Calculated properties

[r2SCAN] KBa2CaHf3TaO12 [P1]: elastic shear modulus = 96 GPa, Young modulus = 238 GPa